First-principles data

At the DFT (r2SCAN) level, A15 Nb₃Bi shows a density of 10.56 g/cm^3, a cohesive energy (E_coh) of 5.44 eV atom⁻¹ and a total DOS at the Fermi energy of 0.31 per eV per atom.
At the r2SCAN+rVV10 level, rhombohedral RbK₂Au₃Sb₂ in R-3m shows a density of 6.88 g/cm^3, an energy relative to competing phases of -13 meV/atom and a cohesive energy (E_coh) of 2.98 eV atom⁻¹.